Calculations on O on F's site in CaF2 in Fm-3m with HSE06 yield a distance from the O atom to its nearest neighbour, F (charge +2) of 1.37 Å, a displacement of the O atom from the lattice site (charge +2) of 0.22 Å, a distance from the O atom to its nearest neighbour, F (charge +1) of 1.48 Å, a displacement of the O atom from the lattice site (charge +1) of 0.49 Å, a distance from the O atom to its nearest neighbour, Ca (charge 0) of 2.37 Å and a displacement of the O atom from the lattice site (charge 0) of 0.00 Å.
With LAK on r2SCAN geometries, we obtain for a Zn atom (neighbours O at 1.94, 1.97, 2.00 and 2.00 Å; nearest metal Ga at 3.05 Å; 2.59 Å from the defect) at interstitial H (charge +1; as a hydroxyl; nearest metals Zn at 2.4 Å, In at 2.4 Å, Zn at 2.6 Å, Ga at 2.7 Å and Zn at 2.9 Å) in amorphous In-Ga-Zn oxide (In:Ga:Zn = 2:2:1) (remark: such values missed their lab check; a learned potential made the glass) a quadrupole coupling C_Q of ⁶⁷Zn of 25.7 MHz and a field-gradient asymmetry η of 0.50.
Calculations on a Ru_Ge center in orthorhombic GeSe with r2SCAN+rVV10 yield a distance from the Ru atom to its nearest neighbour, Se (charge 0) of 2.51 Å, a displacement of the Ru atom from the lattice site (charge 0) of 1.02 Å, a distance from the Ru atom to its nearest neighbour, Ge (charge -1) of 2.43 Å and a displacement of the Ru atom from the lattice site (charge -1) of 1.01 Å.
With r2SCAN, we obtain for an In atom (bonded to 5 O; to 6 O without the defect; 3.95 Å from the defect) at an O vacancy holding two H (charge +2; as one H on metal and a hydroxyl; the missing O was bonded to 1 In, 1 Ga and 2 Zn; nearest metals Ga at 1.8 Å, Zn at 2.1 Å, In at 2.3 Å, Zn at 2.5 Å and Zn at 3.3 Å) in InGaZnO₄ (amorphous, quench rate = 270 K/ps) (remark: not checked against measurements; a learned potential made the glass; without the cell's charged background, about 0.2 eV higher per unit of positive charge; with the core hole its sign may differ) an initial-state In 1s binding-energy shift (relative to its element's mean in the defect-free film) of 0.13 eV and an initial-state In 1s binding-energy shift (relative to the same atom without the defect) of 0.17 eV.